Calculated properties

| compound | symmetry | functional | bulk modulus [GPa] |
|---|---|---|---|
| Zn2MnF6 | I4/m | r2SCAN+U | 67 |
| MgTiSb2O8 | Immm | r²SCAN | 189 |
| TaBO4 (tantalum borate) | I4_1/amd | r²SCAN | 300 |
| Y2Sc3Se5 | P3m1 | r²SCAN | 86 |
| In4ON3 | I-42m | r2SCAN+rVV10 | 130 |
| CaPd3O4 | Pm-3n | r²SCAN | 184 |
| LuMoC2 | P63/mmc | GGA-PBEsol | 246 |
| KIn3S5 | R32 | r2SCAN+rVV10 | 21 |
| Ca4LaBiTa2O12 | P1 | r²SCAN | 129 |
| LiCaSnCl5 | P1 | r2SCAN+rVV10 | 13 |
| GaAl4 | I4/m | r²SCAN | 85 |
| CaCdO2 | P4/mmm | r²SCAN | 131 |
| AuGa | Pnma | r2SCAN+rVV10 | 110 |
| Cr4SiB4 | Immm | r²SCAN | 273 |
| FeB2O4 | I-4 | r2SCAN+U | 187 |
| CsCdIBr2 | P4/mmm | r²SCAN | 27 |